When the etch step (*O)2SiF(OH) + HF(g) + HF(g) → (*O)2SiF2 + HF(g) + H2O(g) (HF replacing OH, with a second HF as the proton's relay) on OH-covered amorphous SiO₂ (4.1 nm⁻²) (at a site where one Si atom starts bonded to F at 1.59, O at 1.59, O at 1.61, O at 1.63 Å, 1.45 nm² cell) is calculated with r²SCAN+rVV10 (remark: this method missed its lab check on barriers; one patch of a glass that a learned potential made; one site of one small amorphous model; the reference surface relaxed to a lower form; the surface is metastable, as it has a lower form), the activation barrier (from the adsorbed state) is 0.67 eV, the transition-state energy (relative to the separated reactants) is -0.53 eV, the reverse barrier (from the adsorbed products) is 0.80 eV and the overall barrier (largest rise from any state to a later one, desorption included) is 1.06 eV. We ran ωB97M-V//ωB97X-D3(BJ) on the gas-phase dissociation nPrNH2⁺ → CH3CH2CH2NH⁺ (rearranged) + H (parent molecule: propylamine) (remark: not checked against measurements) and found that its dissociation energy at 0 K is 0.71 eV. When NH₂ at bare θ-TaN(0001) with Ta termination (coverage 1.12 per nm², intact) is calculated with vdW-DF2 (remark: the surface is metastable, as it has a lower form; at best metastable, as a reacted form is lower in r2SCAN+rVV10), the shortest bond from adsorbate N to surface Ta is 2.21 Å. We ran r2SCAN on glide on (112̄2) with slip vector 1/3[1̄1̄23] in hexagonal hafnium [P6₃/mmc, No. 194] (remark: not checked against measurements) and found that its unstable stacking fault energy (relaxed only along the normal) is 1318 mJ/m², its fraction of the slip at the energy's maximum (relaxed only along the normal) is 0.69 and its greatest restoring stress (relaxed only along the normal) is 12.49 GPa. We ran r²SCAN+rVV10//rev-vdW-DF2 on SiBr₂Cl₂(ads) → SiBr₂Cl(ads) + Cl(ads) on Si-terminated Mo₅Si₃(110) (remark: not checked against measurements) and found that its reaction energy (each species adsorbed separately) is -1.62 eV. When the reaction Si2* → 2 Si* on Al/Co-terminated CoAl(110) is calculated with rev-vdW-DF2, the Si-Si distance in the transition state (breaking bond) is 2.69 Å, the magnitude of the transition state's imaginary frequency (rigid slab) is 5 cm-1, the net Bader charge on the adsorbate in the transition state is -0.14 e and the zero-point correction to the forward barrier is -0.01 eV. When the reaction CH3N(CH)NH2* → CH3NCH* + NH2* on Ru(0001) is calculated with harmonic transition-state theory on rev-vdW-DF2 (remark: this method missed its lab check on barriers), the log10 of the forward rate constant in s⁻¹ (200 °C) is 11.5, the log10 of the forward rate constant in s⁻¹ (300 °C) is 11.9, the log10 of the forward rate constant in s⁻¹ (400 °C) is 12.1 and the log10 of the backward rate constant in s⁻¹ (300 °C, per site at unit coverages) is -3.9. We ran rev-vdW-DF2//r²SCAN+rVV10 on the etch step (*Si)3Si• + CH2F2(g) → (*Si)3SiF + CH2F(g) (the dangling bond taking F from CH2F2) on Si(111), with one F on each top Si atom (1.15 nm² cell) (remark: not checked against measurements) and found that its adsorption energy before reaction (negative if bound) is -0.22 eV, its reaction energy (from the separated reactants to the separated products) is -0.42 eV, its reaction energy (from the separated reactants to the adsorbed products, before desorption) is -0.57 eV and its desorption energy of the gaseous product is 0.15 eV. We ran rev-vdW-DF2 on an ordered monolayer of the thiol C2H6S (R-SH → RS* + ½ H2, R = ethyl) on bare Co(0001) (5.44 molecules per nm², 2 per cell) (remark: this kind of calculation missed its lab check) and found that its monolayer thickness (from the uncoated surface's top atom to the molecules', not counting H) is 4.3 Å. When hafnium incorporated on the germanium sublattice in zinc-blende Ge₀.₅Si₀.₅ (with the pure elements as reservoirs) is calculated with HSE06 (remark: a hybrid suits this metal reservoir poorly; not checked against measurements), the formation energy with Fermi level in mid gap is 2.61 eV, the most stable charge with Fermi level in mid gap is 0.00 e and the formation energy with Fermi level at valence band top (charge 0) is 2.61 eV. We ran r²SCAN ΔSCF on r²SCAN+rVV10 geometries on an I atom (bonded to Hf; accepting an H bond from O; one of 3 alike) of intact adsorbed HfI4 on amorphous HfO2 with 6.7 OH per nm² (coverage 0.84 per nm²) (remark: not checked against measurements; one small patch, and a learned potential made the glass) and found that its core-level I 3d5/2 binding-energy shift (relative to I bonded to Hf in gaseous HfI4) is -2.83 eV, its initial-state part of the I 3d5/2 shift (relative to I bonded to Hf in gaseous HfI4) is -1.94 eV and its final-state (screening) part of the I 3d5/2 shift (relative to I bonded to Hf in gaseous HfI4) is -0.89 eV. When a shorted capacitor of tetragonal (P4mm) BaTiO3 (001) between Ir-ended IrAl(001) electrodes (16 cation planes thick, ending in TiO2 below and BaO above, CsCl-type IrAl strained to fit the film, abrupt single-domain model, polarized toward the top interface, planes counted from the interface that the polarization points away from) is calculated with r²SCAN+rVV10 (remark: not checked against measurements; the electrode is strained by up to 6.2%), the out-of-plane polar cation-anion offset in cation plane 1 is 0.07 Å, the out-of-plane polar cation-anion offset in cation plane 2 is 0.15 Å, the out-of-plane polar cation-anion offset in cation plane 3 is 0.16 Å, the out-of-plane polar cation-anion offset in cation plane 4 is 0.15 Å, the out-of-plane polar cation-anion offset in cation plane 5 is 0.16 Å and the out-of-plane polar cation-anion offset in cation plane 6 is 0.15 Å. When the close-packed B-type step (triangular microfacet) on the N-terminated (111) surface of cubic titanium nitride [Fm3̄m, No. 225] (unreconstructed, one layer high, from the vicinal (332) surface with terraces 13.8 Å wide, second lowest-energy edge termination in PBEsol at midway chemical potentials, whose least coordinated atom is N with 2 neighbours, with 0.33 more N atoms per period than the crystal and its terraces would have, for the N atom with 2 neighbours within 2.53 Å) is calculated with PBEsol, the outward displacement from the bulk site (normal to the vicinal surface) is 0.03 Å and the mean change in its bond lengths from the bulk is -14.5 %. We ran RPBE//rev-vdW-DF2 on loss of one F atom from adsorbed SiF₃N(CH₃)₂ to the surface, forming SiF₂N(CH₃)₂* and F*, on Si-terminated MoSi₂(112) in the tetragonal phase and found that its energy of the transition state relative to the gas-phase reactant is 0.93 eV. We ran r2SCAN on the metal with the most spin at an O vacancy (charge +1) in Ga-Zn-O in the amorphous phase (Ga:Zn at. ratio 1:1) (remark: not checked against measurements; a learned potential made the glass; the isotropic part lacks core polarization; such forms are almost never the stable ones; some sites may ionize in a larger cell) and found that its isotropic ⁶⁷Zn hyperfine coupling (mean over 9 sites where that is Zn) is 357 MHz, its isotropic ⁶⁷Zn hyperfine coupling (lowest of 9 sites where that is Zn) is 138 MHz, its isotropic ⁶⁷Zn hyperfine coupling (highest of 9 sites where that is Zn) is 622 MHz and its scatter (1σ) of the isotropic ⁶⁷Zn hyperfine coupling (over 9 sites where that is Zn) is 133 MHz. When an O atom (neighbours Ga at 1.94 Å (which has 5 O), Zn at 2.01 Å (4 O), In at 2.06 Å (4 O); 2.79 Å from the defect) at an O vacancy (charge 0; the missing O was bonded to 1 Ga and 2 Zn; nearest metals Ga at 1.4 Å, Zn at 1.8 Å, Zn at 1.9 Å, Ga at 2.9 Å and Ga at 3.0 Å) in non-crystalline InGaZnO₄ formed by cooling at 3 kelvin per picosecond (1 eV broadening, energy scale calibrated to ZnO's measured peak) is calculated with LAK with a full core hole on r²SCAN geometries (remark: not checked against measurements; a learned potential made the glass), the peak cross-section of the O K-edge absorption (1st of 3 peaks) is 0.79 Mb, the peak cross-section of the O K-edge absorption (2nd of 3 peaks) is 0.87 Mb and the peak cross-section of the O K-edge absorption (3rd of 3 peaks) is 0.45 Mb. We ran r²SCAN with semicore states on a Ga atom (bonded to 4 O at 1.82 to 1.90 Å) in Ga-Zn-O in the amorphous phase (Ga:Zn at. ratio 2:1) (defect-free, quenched sample 2) (remark: such values missed their lab check; a learned potential made the glass) and found that its quadrupole coupling C_Q of ⁷¹Ga is -13.8 MHz. When an In atom (bonded to 5 O; 3.37 Å from the defect) at interstitial H (charge -1; as H on metal; nearest metals Zn at 1.7 Å, Ga at 1.8 Å, In at 2.6 Å, Ga at 3.2 Å and Zn at 3.2 Å) in non-crystalline In–Ga–Zn oxide with [In]:[Ga]:[Zn] = 3:1:2 is calculated with LAK on r²SCAN geometries (remark: such values missed their lab check, which had only other elements; a learned potential made the glass; usually not the lowest form at this charge), the quadrupole coupling C_Q of ¹¹⁵In is 137 MHz. We ran PBEsol on r²SCAN geometries on a substitutional cobalt atom in tetragonal tantalum [P4₂/mnm, No. 136] (the lowest of the inequivalent sites) (remark: not checked against measurements) and found that its solution energy (against bulk Co) is -0.40 eV. We ran B2GP-PLYP-D3(BJ)//ωB97X-D3(BJ) on the gas-phase DI channel e⁻ + SiCl₃Br → 2e⁻ + SiCl₂Br⁺ + Cl (remark: not checked against measurements) and found that its thermochemical threshold energy at 0 K is 12.27 eV. When a Zn atom (neighbours O at 1.91, 1.92 and 2.01 Å; nearest metal Zn at 3.01 Å; 2.0 Å from the defect) at an O vacancy (charge +1; the missing O was bonded to 1 In and 3 Zn; nearest metals Zn at 1.8 Å, Zn at 2.0 Å, Zn at 2.4 Å, In at 2.6 Å and Zn at 3.1 Å) in In-Zn-O in the amorphous phase (In:Zn at. ratio 1:3) is calculated with HSE06 on r²SCAN geometries (remark: not checked against measurements; a learned potential made the glass; it may ionize in a larger cell; the isotropic part lacks core polarization; this form is never the stable one in HSE06), the isotropic ⁶⁷Zn hyperfine coupling is 145 MHz, the principal ⁶⁷Zn hyperfine value (smallest in size) is 136 MHz, the principal ⁶⁷Zn hyperfine value (middle in size) is 139 MHz and the principal ⁶⁷Zn hyperfine value (largest in size) is 160 MHz. We ran detailed balance with unit sticking on RPBE//rev-vdW-DF2 on the NHNH adsorbate on Ni(111) (remark: the same calculation in rev-vdW-DF2 missed its lab check on binding energies) and found that its log10 of the desorption rate constant in s⁻¹ (200 °C) is 7.8, its log10 of the desorption rate constant in s⁻¹ (300 °C) is 9.4 and its log10 of the desorption rate constant in s⁻¹ (400 °C) is 10.6. When the elementary step Al(CH₃CH(CH₂)CH₃)F* → F* + Al(CH₃CH(CH₂)CH₃)* on the Al/Ni termination of NiAl(110) is calculated with optB88-vdW//rev-vdW-DF2 (remark: this method puts whole depositions too far uphill), the reaction energy (each species adsorbed separately) is 0.78 eV. We ran PBE0-D3(BJ)//ωB97X-D3(BJ) on the gas-phase dissociative ionization e⁻ + Si(NSi2H6) → Si + NSi2H6⁺ (rearranged) + 2 e⁻ (remark: not checked against measurements) and found that its thermochemical threshold energy at 0 K is 10.30 eV.